With r²SCAN, we obtain for Lu7InO12 (Pm) (remark: doubtful) a reciprocal of the direction-averaged inverse hole effective mass of 2.281 m0. Calculations on Rb3TaSeTe3 (R3m) with N12 yield a reciprocal of the direction-averaged inverse hole effective mass of 0.891 m0. Calculations on AgTlTe (Cmcm) with GGA-PBEsol (remark: doubtful: the gap is so narrow that the bands may be inverted) yield a reciprocal of the direction-averaged inverse hole effective mass of 0.352 m0. With GGA-PBEsol, we obtain for LuNbO4 (Pban) (remark: doubtful) a reciprocal of the direction-averaged inverse hole effective mass of 1.787 m0. Calculations on InB4P4Sb (I-4) with MS0 yield a reciprocal of the direction-averaged inverse hole effective mass of 0.533 m0. With r²SCAN, we obtain for PbZn3TeSe3 (Pm) a reciprocal of the direction-averaged inverse hole effective mass of 0.726 m0. Calculations on Na6OSe2 (P-3m1) with SCAN+rVV10 (remark: doubtful: the cell isn't fully relaxed) yield a reciprocal of the direction-averaged inverse hole effective mass of 0.764 m0. With rev-vdW-DF2, we obtain for Ag2HgSiS2Se2 (C2) a reciprocal of the direction-averaged inverse hole effective mass of 1.004 m0. With mBEEF, we obtain for AuAlSeS (P2) a reciprocal of the direction-averaged inverse hole effective mass of 0.419 m0. Calculations on KNaTe (P-62m) with r²SCAN+D4 yield a reciprocal of the direction-averaged inverse hole effective mass of 0.754 m0. Calculations on SrAg2Se2 (P-3m1) with vdW-DF2 yield a reciprocal of the direction-averaged inverse hole effective mass of 0.180 m0, a polycrystalline shear modulus in the Voigt-Reuss-Hill approximation of 12.93 GPa, an E_VRH of 35.08 GPa, a c11 of 64.14 GPa and a c12 of 29.44 GPa. With r²SCAN+SOC, we obtain for CsK2TlCl4 (P2/m) a reciprocal of the direction-averaged inverse hole effective mass of 1.843 m0. Calculations on Ba2MgB2S6 (C2/m) with TASK (remark: doubtful) yield a reciprocal of the direction-averaged inverse hole effective mass of 0.839 m0. Calculations on KRbNa2Se2 (P4mm) with r²SCAN (remark: doubtful) yield a reciprocal of the direction-averaged inverse hole effective mass of 1.339 m0. With r²SCAN-L, we obtain for BiNO2F6 (Cmmm) (remark: doubtful) a reciprocal of the direction-averaged inverse hole effective mass of 4.805 m0. With LDA, we obtain for Cd2Zn4S3Se3 (P3m1) a reciprocal of the direction-averaged inverse hole effective mass of 0.303 m0. With r²SCAN, we obtain for Ag2ZnGeSe2S2 (C2) a reciprocal of the direction-averaged inverse hole effective mass of 0.327 m0, a Γ-point frequency of the computational cell's topmost phonon branch of 358.7 cm-1 and an energy of mixing ΔE_mix (reference states: Ag2ZnGeS4 and Ag2ZnGeSe4, both in space group I-42m) of 0.514 meV/atom. Calculations on MgPb2Ge2S5 (R3m) with r²SCAN yield a reciprocal of the direction-averaged inverse hole effective mass of 0.182 m0. Calculations on BiNbO4 (Cmc21) with MGGAC yield a reciprocal of the direction-averaged inverse hole effective mass of 1.750 m0. Calculations on CsCdP (P-6m2) with WC (remark: doubtful: the gap is so narrow that the bands may be inverted) yield a reciprocal of the direction-averaged inverse hole effective mass of 0.187 m0. Calculations on Mg2HgZn2S5 (R3m) with AM05 yield a reciprocal of the direction-averaged inverse hole effective mass of 0.466 m0. With GGA-PBEsol, we obtain for SrPbN2 (I-42d) a reciprocal of the direction-averaged inverse hole effective mass of 0.348 m0. Calculations on YBiS3 (P2_1/m) with GGA-PBEsol (remark: doubtful: two programs disagree under PBEsol) yield a reciprocal of the direction-averaged inverse hole effective mass of 0.773 m0. Calculations on Ga5As3Se3 (Pmm2) with r²SCAN yield a reciprocal of the direction-averaged inverse hole effective mass of 0.665 m0.